Calculated properties

When phosphorus occupying an indium lattice site near the interface of Al2O3 on In-terminated InP(001) (0.9 Å deep in InP, measured from interface 1 (upper cation-terminated (001) face of InP against Al2O3), 2 O + 2 P neighbours) is calculated with TASK (remark: one site in one model; includes a wider rearrangement of the stack; not converged with the cell's size; a charge may be bound only by the small cell; the same calculation in HSE06 missed its lab check), the U_eff = E(q+1) + E(q−1) − 2E(q) at q = 0 is 1.29 eV.
We ran TASK on In_As near the HfO2/InAs(001) interface with In termination of the InAs (5.0 Å into the InAs from interface 2, the lower cation-terminated (001) face of InAs against HfO2, at a site bonded to 4 In) (remark: one site in one model; the same calculation in HSE06 missed its lab check) and found that its U_eff = E(q+1) + E(q−1) − 2E(q) at q = +1 is 0.35 eV, its U_eff = E(q+1) + E(q−1) − 2E(q) at q = 0 is 0.28 eV and its U_eff = E(q+1) + E(q−1) − 2E(q) at q = -1 is 0.35 eV.
We ran r2SCAN on extra C atom at an interstitial site near the amorphous Al2O3/amorphous InGaZn4O7 interface (on the amorphous InGaZn4O7 side of interface 1 at 1.8 Å, 3 O neighbours in the +4 state and 1 O + 2 Zn in the 0 state) (remark: one site in one model; a lower electronic state wasn't relaxed; not converged with the cell's size; its depth differs with its charge; the same calculation in HSE06 missed its lab check) and found that its U_eff = E(q+1) + E(q−1) − 2E(q) at q = +1 is -0.93 eV.
When a vacancy on the Ga site near the interface of HfO2 and GaAs (110) (3.3 Å from interface 2 on the GaAs side, lower GaAs (110) abutting HfO2, 4×As coordination) is calculated with HSE06 (remark: one site in one model; a broken-symmetry spin state; this method missed its lab check), the U_eff = E(q+1) + E(q−1) − 2E(q) at q = -1 is 0.19 eV and the U_eff = E(q+1) + E(q−1) − 2E(q) at q = -2 is 0.31 eV.
When an As vacancy near the interface of pseudomorphic In0.5Al0.5As on In0.5Ga0.5As(001) (8.1 Å into the In0.5Al0.5As from interface 2, at a site bonded to 2 Al + 2 In) is calculated with TASK (remark: one site in one model; the same calculation in HSE06 missed its lab check), the U_eff = E(q+1) + E(q−1) − 2E(q) at q = 0 is -0.25 eV.
We ran TASK on H interstitial (H_i) near the interface, o-HfO2(100) on a-SiO2 (depth of 2.8 Å in amorphous SiO2 from interface 2, 1 O neighbor(s) in charge state +1, 1 Hf and 1 Si neighbor(s) in charge state -1) (remark: one site in one model; its depth differs with its charge; the same calculation in HSE06 missed its lab check) and found that its U_eff = E(q+1) + E(q−1) − 2E(q) at q = 0 is -3.36 eV.
When V_Si near the interface of SiO2 on the 4H polytype of SiC, (11-20) face (depth 0.7 Å on the 4H-SiC side of interface 2, 3C+1O coordination) is calculated with HSE06 (remark: one site in one model; the defect moves or rebonds away from this site; includes a wider rearrangement of the stack; its rebonding leaves an atom further out short of a bond; not converged with the cell's size; a broken-symmetry spin state; this method missed its lab check), the U_eff = E(q+1) + E(q−1) − 2E(q) at q = +1 is 1.70 eV.
When a single arsenic vacancy near the interface of fully strained Al0.25Ga0.75As on (001)-oriented GaAs (5.0 Å deep in Al0.25Ga0.75As from interface 1, site coordinated by 1 Al and 3 Ga) is calculated with HISS (remark: one site in one model; the defect moves or rebonds away from this site; includes a wider rearrangement of the stack; not converged with the cell's size; the same calculation in HSE06 missed its lab check), the U_eff = E(q+1) + E(q−1) − 2E(q) at q = -2 is -0.46 eV.
We ran HISS on a vacancy on the Ga site near the interface of Al2SiO5 and GaN (0001) (GaN side of interface 2, the N-face (000-1) of GaN facing Al2SiO5, 4.1 Å in, 4 N neighbours) (remark: one site in one model; the defect moves or rebonds away from this site; not converged with the cell's size; the same calculation in HSE06 missed its lab check) and found that its U_eff = E(q+1) + E(q−1) − 2E(q) at q = +2 is 0.00 eV and its U_eff = E(q+1) + E(q−1) − 2E(q) at q = +1 is 0.14 eV.
We ran HISS on V_O near the a-La2O3/a-HfO2 interface (at a depth of 1.3 Å in amorphous HfO2 from interface 1, with 3 Hf and 1 La nearest neighbors) (remark: one site in one model; a nearby site is lower; a lower state of another sort isn't counted; includes a wider rearrangement of the stack; the same calculation in HSE06 missed its lab check) and found that its U_eff = E(q+1) + E(q−1) − 2E(q) at q = 0 is 0.80 eV.
When an O vacancy in the interfacial region of orthorhombic Hf0.5Zr0.5O2(100) on amorphous Al2O3 (at a depth of 1.3 Å in amorphous Al2O3 from interface 1, 3-fold coordinated by Al) is calculated with HSE06 (remark: one site in one model; includes a wider rearrangement of the stack; not converged with the cell's size; a lower structure may be missing; this method missed its lab check), the U_eff = E(q+1) + E(q−1) − 2E(q) at q = +1 is -1.08 eV.
When near-interface O vacancy in Si2N2O/Si(001) (at a depth of 1.8 Å in amorphous Si2N2O from interface 2, 2-fold coordinated by Si) is calculated with HSE06 (remark: one site in one model; the defect moves or rebonds away from this site; its rebonding leaves an atom further out short of a bond; this method missed its lab check), the U_eff = E(q+1) + E(q−1) − 2E(q) at q = +1 is 1.40 eV.